Simulation summary

crystal, symmetry, case, method, remark, result
RhSn, "P6₃/mmc, #194", -, r²SCAN, doubtful, ω_p ∥ c 4.229 eV; ρλ along the c-axis 22.95 10⁻¹⁶ Ω m²
NiCu, P-6m2, on the lattice of PdCu, r²SCAN, -, ω_p ∥ c 6.506 eV; ρ_0λ averaged over transport directions 6.892 10⁻¹⁶ Ω m²; resistivity–mean free path product in the basal plane 7.149 10⁻¹⁶ Ω m²; ρλ along the c-axis 6.428 10⁻¹⁶ Ω m²
BaZnSi₃, "I4mm, #107", on the lattice of BaZnAl3, GGA-PBEsol, doubtful, ω_p ∥ c 2.313 eV; ρλ along the c-axis 52.70 10⁻¹⁶ Ω m²
Mg2PdIn, P4/mmm, -, GGA-PBEsol, -, ω_p ∥ c 7.659 eV; ρ_0λ averaged over transport directions 10.15 10⁻¹⁶ Ω m²; resistivity–mean free path product in the basal plane 10.53 10⁻¹⁶ Ω m²; ρλ along the c-axis 9.481 10⁻¹⁶ Ω m²; Hill-averaged Poisson ratio 0.353; longitudinal sound velocity v_l (polycrystalline) 4.178 km s⁻¹
Ba₂NiCuAs₂, "P6̄m2, #187", -, r²SCAN, doubtful, ω_p ∥ c 0.202 eV
Ba₂CuZnGe₂, "P6̄m2, #187", -, GGA-PBEsol, doubtful, ω_p ∥ c 0.611 eV; ρλ along the c-axis 306.5 10⁻¹⁶ Ω m²
Ta2CuAl, I4/mmm, -, SOGGA, doubtful, ω_p ∥ c 3.023 eV
Hf₂AlC, "R3̄m, #166", -, GGA-PBEsol, doubtful, ω_p ∥ c 2.236 eV
BaLaZn2Sn2, P-3m1, on the lattice of BaSrZn2Sn2, r²SCAN, doubtful, ω_p ∥ c 0.371 eV; ρλ along the c-axis 818.6 10⁻¹⁶ Ω m²
BaLaPd2Ga2, P-3m1, -, GGA-PBEsol, doubtful, ω_p ∥ c 2.554 eV
La2InCuSi2, P-6m2, on the lattice of La2AgCuSi2, r²SCAN, doubtful, ω_p ∥ c 2.047 eV; ρλ along the c-axis 26.88 10⁻¹⁶ Ω m²
BaPdAlGa, "R3m, #160", on the lattice of BaPdZnGa, r²SCAN, doubtful, ω_p ∥ c 3.009 eV; ρλ along the c-axis 17.34 10⁻¹⁶ Ω m²